First-principles data

Ag substituting for Cu at the (112)[1-10] symmetric tilt grain boundary in θ-CuAl2, 1.21 solute atoms per nm²; r²SCAN + Landauer transport (remark: this method missed its lab check on pure metals' clean boundaries; may include another fault beside the boundary; a lower structure may exist; may not be converged); change in specific resistance relative to the clean grain boundary: 0.008 fΩ m²; Sharvin-corrected specific resistance: 0.596 fΩ m²; mean reflection coefficient for electrons: 37.2 %; Landauer–Büttiker conductance per unit area: 0.6242 ×10¹⁵ S/m²
amorphous In-Ga oxide (In:Ga = 1:5), O atom (bonded to 1 In and 3 Ga; to 1 In and 2 Ga without the defect; 2.28 Å from the defect) at an O vacancy (charge 0; the missing O was bonded to 3 Ga; nearest metals Ga at 1.4 Å, Ga at 1.8 Å, Ga at 2.2 Å, Ga at 3.4 Å and Ga at 3.4 Å); r2SCAN meta-GGA (remark: such values missed their lab check; a learned potential made the glass); ¹⁷O NMR quadrupolar coupling parameter C_Q: -3.49 MHz; ηQ: 0.83
α-PdCl₂(110) slab, reaction Pd(NMe3)2* + 2 Cl* → Pd vacancy + PdCl2(NMe3)2(g) at a top Pd atom (originally bonded to 4 Cl), surface unit cell of 1.55 nm²; r²SCAN+rVV10 (remark: not checked against measurements; a state may be metastable); ΔE_des of the etch product: 2.58 eV
vapor-phase conversion of MoBr₄ into MoH(CH₃O)Br₄ via CH₃OH oxidative addition; transition-state theory with Eckart tunneling on ωB97M-V//ωB97X-D3(BJ) (remark: this method missed its lab check on rates; spin-contaminated; needs a change of spin, so may be far slower; may be far slower at low pressure); log10 per-collision reaction probability (singlet PES, HPL, 100 °C): -34.7; log10 per-collision reaction probability (singlet PES, HPL, 200 °C): -28.4; log10 per-collision reaction probability (singlet PES, HPL, 300 °C): -24.2; log10 per-collision reaction probability (singlet PES, HPL, 400 °C): -21.3
AlAs (F-43m) with Se on 1.56% of the As sites (3.4×10²⁰ cm⁻³), periodic array of neutral dopants, at the undoped r2SCAN lattice, no spin-orbit coupling; r2SCAN meta-GGA (remark: not checked against measurements); doping-induced energy shift of the bottom level of the split CB edge manifold: -0.081 eV; fraction of conduction-band-edge spectral weight in the lowest of the split levels: 32 %; conduction band edge shift ΔEc on doping (second-lowest split level): -0.003 eV; spectral weight of the second-lowest level formed by splitting of the conduction band edge Ec: 67 %
diamond cubic Si, Sb–Te defect pair (Sb_Si–Te_Si), ground-state configuration in each charge state; DD-r²SCAN; lowest of the three principal elastic dipole components, charge +1, Fermi level pinned to the VBM (positive = lattice dilation): 12.8 eV; intermediate principal value of the elastic dipole tensor (positive = expansive) for charge state +1, Fermi level at the VBM: 12.8 eV; elastic dipole tensor, max. principal value (q = +1, EF at VBM, > 0 for expansion): 19.1 eV
theta-Al2O3 (space group C2/m), Hf on Al's site next to a vacancy of Al, charge -1, spin 1/2, on the Al site with 4 O at a mean 1.77 Å and the Al site with 6 O at a mean 1.93 Å, about Cs symmetry, nucleus: Al with 6 O at 1.84 to 1.97 Å, part of the defect, 3.48 Å from the atom with the most spin; HSE06 hybrid DFT (remark: the isotropic part lacks core polarization); smallest-magnitude principal value of the ²⁷Al hyperfine tensor: 0.61 MHz; aluminum-27 A-tensor principal value ranked second by magnitude: -0.78 MHz; principal ²⁷Al hyperfine coupling of largest magnitude: -0.79 MHz
amorphous InGaZnO_x (In/Ga/Zn molar ratio 5/1/6), O atom (bonded to 2 In and 2 Zn; 2.65 Å from the defect) at an O vacancy with one H 2.7 Å away (charge -1; as H on metal; the missing O was bonded to 1 In and 3 Zn; the metals nearest to the vacant site are Zn at 1.6 Å, Zn at 1.8 Å, In at 2.0 Å, Zn at 2.2 Å and Zn at 3.1 Å); LAK on r²SCAN geometries (remark: such values missed their lab check; a learned potential made the glass; it may ionize in a larger cell; metals trap two of the electrons, and in HSE06 such forms are almost never as stable as charge +1); ¹⁷O NMR quadrupolar coupling parameter C_Q: 1.98 MHz